{"compound": "Ga1 Mg2 Tl1", "space_group": "Fm-3m, no. 225", "method": "r2SCAN meta-GGA", "magnetic moment [μB per atom]": 0.00}
{"compound": "Ag1 Cs1 O2", "space_group": "Cmcm, no. 63", "method": "r²SCAN, averaged at 300 K", "average effective mass of holes [m0]": 2.89}